First-principles data

Compound  Symmetry  Case  Functional  Result
Co3PdN  Pm-3m  neutral H interstitial, 35-atom cell  vdW-DF-cx  electronic density of states near the Fermi level (within about 0.4 eV) 1.125 states/eV per atom; spin polarization P close to the Fermi level -59.16 %; M_tot per cell 33.79 Bohr magnetons; largest local magnetic moment (spin contribution) 1.519 Bohr magnetons
Sr2IrN2  I4/mmm  neutral strontium monovacancy, supercell of 25 atoms  r2SCAN+SOC  electronic density of states near the Fermi level (within about 0.4 eV) 0.512 states/eV per atom
TiZr2TaSe8  C2/m  substitutional tellurium impurity at the selenium site (site 1 of 4), 1 of 16 replaced  r2SCAN+D3(BJ)  electronic density of states near the Fermi level (within about 0.4 eV) 0.356 states/eV per atom
ScPd2Cu  Fmmm  -  PBEsol  electronic density of states near the Fermi level (within about 0.4 eV) 0.333 states/eV per atom
ZrNb2N3  R32  substitutional carbon impurity at the nitrogen site, 16.7% C doping  rev-vdW-DF2  electronic density of states near the Fermi level (within about 0.4 eV) 0.372 states/eV per atom
Ni2GaGeO6  R3  substitutional aluminum impurity at the gallium site, 1 of 4 replaced  PBEsol  electronic density of states near the Fermi level (within about 0.4 eV) 0.252 states/eV per atom; spin polarization P close to the Fermi level 76.68 %; M_tot per cell 12 Bohr magnetons; largest local magnetic moment (spin contribution) 1.194 Bohr magnetons
Pd2Cu2Sn  C2/m  -  WC  electronic density of states near the Fermi level (within about 0.4 eV) 0.397 states/eV per atom
hexagonal vanadium diboride  -  substitutional sulfur impurity at the boron site, 1 of 16 replaced  LDA  electronic density of states near the Fermi level (within about 0.4 eV) 0.545 states/eV per atom
La3Pd2Au3  Cmcm  -  r2SCAN+SOC  electronic density of states near the Fermi level (within about 0.4 eV) 0.522 states/eV per atom
americium  I4/mmm  neutral monovacancy, supercell of 32 atoms  LDA  electronic density of states near the Fermi level (within about 0.4 eV) 2.119 states/eV per atom; spin polarization P close to the Fermi level 4.13 %; M_tot per cell 6.739 Bohr magnetons; largest local magnetic moment (spin contribution) 6.016 Bohr magnetons
Ti5Si3  P63/mcm  Fe substituting for Si, 1 in 12  r2SCAN  electronic density of states near the Fermi level (within about 0.4 eV) 0.729 states/eV per atom
Ti2Al  I4/mmm  -  vdW-DF3-opt2  electronic density of states near the Fermi level (within about 0.4 eV) 0.911 states/eV per atom
BaCaSb  P4/nmm  neutral antimony monovacancy, supercell of 24 atoms  HSE06  electronic density of states near the Fermi level (within about 0.4 eV) 1.036 states/eV per atom
B2 PdCu  -  substitutional magnesium impurity at the palladium site, 25% Mg doping  HSEsol  electronic density of states near the Fermi level (within about 0.4 eV) 0.225 states/eV per atom
Hf3Zr2CN4  C2/m  Pb substituting for Zr, 1 in 6  HSE06  electronic density of states near the Fermi level (within about 0.4 eV) 0.217 states/eV per atom
AlB2-type scandium diboride  -  substitutional oxygen impurity at the boron site, 1 of 16 replaced  r2SCAN+D3(BJ)-ATM  electronic density of states near the Fermi level (within about 0.4 eV) 0.247 states/eV per atom